First-principles data

tetragonal Sr4NiO5 (strontium nickel oxide) (space group I-4, #82) / r²SCAN+U / net magnetic moment μ 0.00 μB/atom
monoclinic Mg4Hf2TaV2N9 (space group C2/m, #12) / r²SCAN / net magnetic moment μ 0.00 μB/atom
monoclinic Ag4PtSe3 (silver platinum selenide) (space group C2/c, #15) / r²SCAN+rVV10 / net magnetic moment μ 0.00 μB/atom
rhombohedral Be(NO3)F (space group R32, #155) / r²SCAN+rVV10 / net magnetic moment μ 0.00 μB/atom